Calculated properties

1. Ia-3 phase of In2O3 with tellurium incorporated at 3.12% of its indium sites (9.5×10²⁰ dopants per cm³), periodic neutral doping, 6 O neighbour shell, cell fixed at the r2SCAN lattice of the undoped host, site symmetry 3: r2SCAN (remark: not checked against measurements; another form is close in energy, and other methods may prefer it) mean nearest-neighbor distance of Te 2.177 Å, shortest nearest-neighbor distance of Te 2.030 Å, longest nearest-neighbor distance of Te 2.324 Å, displacement of Te from the lattice site 0.09 Å, mean nearest-neighbor distance of the replaced atom in the undoped host 2.183 Å, mean linear lattice strain if the cell were freed 0.295 %